ScNiIrSi$_{2}$ [I$\bar{4}$m2, No. 119]
functional: r²SCAN
average volume of scandium atoms by Bader partitioning: 11.1 Å3
average volume of nickel atoms by Bader partitioning: 12.7 Å3
average volume of iridium atoms by Bader partitioning: 23.0 Å3
average volume of silicon atoms by Bader partitioning: 13.3 Å3

NaTl$_{2}$PSe$_{4}$ [I$\bar{4}$2m, No. 121]
functional: r2SCAN+rVV10
mean atoms-in-molecules (AIM) charge on Na: 0.85 e
mean atoms-in-molecules (AIM) charge on Tl: 0.55 e
mean atoms-in-molecules (AIM) charge on P: 0.52 e
mean atoms-in-molecules (AIM) charge on Se: -0.61 e